Formula  Space group  Method  Result
Ba2Sr  Cm, No. 8  r2SCAN  plasma frequency 1.34 eV; Fermi velocity vF (rms) 3.41 ×10⁵ m/s; ρ0 × λ 101 ×10⁻¹⁶ Ω m²; plasma frequency along the direction where it is lowest 1.06 eV; plasma frequency along the direction where it is highest 1.74 eV; best-axis ρλ 63.8 ×10⁻¹⁶ Ω m²
Tl2HfI4Cl2  C2/m, No. 12  r²SCAN+rVV10  hole effective mass along b 0.57 m_0; m*h,∥c 0.72 m_0; hole effective mass perpendicular to the bc plane 14 m_0
ScTa3C4  Cmmm  r2SCAN  principal EFG component Vzz at the Sc site 0.27 ×10²¹ V/m²; asymmetry parameter of the electric field gradient at Sc 0.63; absolute value of eQV_zz/h at the scandium nucleus 1.41 MHz; highest NQR transition frequency for Sc 0.290 MHz
Sr2PdCu3Ge4  P-4m2, No. 115  r2SCAN  absolute value of eQV_zz/h at the palladium nucleus 50.5 MHz; highest NQR transition frequency for Pd 15.2 MHz
Ba3Cu4Al4  I-43m, No. 217  r2SCAN  Ba 5d contribution to N(EF) in states per eV per Ba atom 1.68; Cu 3d contribution to N(EF) in states per eV per Cu atom 0.15; Al 3p contribution to N(EF) in states per eV per Al atom 1.07
Y3Si2  P4/mbm  r2SCAN  net magnetization 0.14 μ_B/atom
KSrZnF6  Imma, No. 74  r2SCAN  principal EFG component Vzz at the K site -2.15 ×10²¹ V/m²; asymmetry parameter of the electric field gradient at K 0.60; absolute value of eQV_zz/h at the potassium nucleus 3.13 MHz; highest NQR transition frequency for K 1.66 MHz; principal EFG component Vzz at the Sr site -7.33 ×10²¹ V/m²; asymmetry parameter of the electric field gradient at Sr 0.03
Ni3Pb2Se2 shandite  -  HSE06  calculated bandgap energy 0.00 eV